r2SCAN meta-GGA gives a dilute Cr solute in TiTa2C2 in C2/c a heat of solution of Cr on Ta's site of 0.95 eV, a heat of solution of Cr on Ta's site at saturation of 0.95 eV and a change of volume by one atom of Cr on Ta's site of -3.5 Å³. r2SCAN+U predicts that Ga4Cr2O9 in P-3c1, #165 has a density of 6.02 g/cm³. r2SCAN+rVV10 predicts that Na3CrF6 in P21/c has a shear modulus of 29 GPa and a Young's modulus of 75 GPa. r2SCAN meta-GGA gives ZnGaAsS in R3m, #160 an electronic permittivity by r2SCAN of 7.96. r2SCAN meta-GGA gives a (2 1 0) slab of VNiGe in Pnma, #62 an adsorption energy of whole CH4 in r2SCAN of -0.14 eV. r2SCAN meta-GGA gives Ca3Ga2N4 in C2/c, #15 a volume of 14 Å³ per atom. r2SCAN meta-GGA predicts that SrRh4Zn8 in I4/mmm has a formation energy of -0.4 eV per atom. RPBE gives a (01-12) slab of magnesium carbodiimide in R-3m, #166 an adsorption energy of H by RPBE of 1.77 eV. r2SCAN meta-GGA predicts that ScTiO in P3m1, #156 (NM calculation) has a formation energy of -2.0 eV per atom. r2SCAN0 gives Sr23Ca8AgO32 in P4/mmm, #123 a density of 4.78 g/cm³ and an energy above competing phases of 52 meV/atom. r2SCAN+rVV10 gives a (0 0 1) slab of HgAu2GeTe2Se2 in C2, #5 (remark: about 0.3 eV more on a face of like energy) a semilocal electron affinity of 4.20 eV and a semilocal ionisation energy of 5.33 eV. HSE06 hybrid DFT gives AgPtSbS2 in Cmc21, #36 a theoretical least direct gap of 1.17 eV and a theoretical band gap with spin-orbit coupling of 0.70 eV. r2SCAN+rVV10 gives YIn3S6 in I41/amd, #141 (NM calculation) a formation energy of -1.1 eV per atom. HSE06 hybrid DFT predicts that LiTeBr4 in P-1 has a theoretical least direct gap of 2.28 eV and a theoretical band gap with spin-orbit coupling of 2.18 eV. r2SCAN meta-GGA gives La3Ge5 in Fdd2, #43 a volume of 25 Å³ per atom. r2SCAN meta-GGA predicts that a (20-21) slab of YCo3Ga2 in P6/mmm, #191 has a work function of 4.2 eV. RPBE predicts that a (1 0 0) slab of Y3InO in Pm-3m, #221 has an adsorption energy of H by RPBE of -0.79 eV. HSE06 hybrid DFT gives LiHgAsO4 in I-4, #82 a theoretical least direct gap of 3.76 eV. HSE06 hybrid DFT gives Mg2ScTaO6 in R3 a theoretical least direct gap of 6.25 eV. r2SCAN meta-GGA predicts that Sc8In7RhF48 in R-3, #148 has a magnetic moment of 0.0 μB per atom. derived from a search for surface states (r2SCAN) predicts that ZnAlAsSe in R3m, #160 has a share of the crystal's semilocal gap that the face keeps of 100 %. r2SCAN+rVV10 predicts that HfRh4In3 in P4/mmm, #123 has a volume of 16 Å³ per atom. r2SCAN+rVV10 gives CaZnSe2 in P-4m2, #115 an electrons' least distance to the next band, among the states near their edge of 0.99 eV, an electron mass in the lightest direction of 0.21 mₑ, an electron mass in the heaviest direction of 0.25 mₑ, a distance from the electrons' edge to the other spin's of 0.00 eV, an electrons' distance to the next band at their edge of 1.05 eV and a holes' least distance to the next band, among the states near their edge of 0.00 eV. DD-r2SCANH with spin-orbit coupling predicts that Ag2CdSiTeSe3 in Cm has an excess of the least direct gap over the band gap by DD-r2SCANH of 0.00 eV.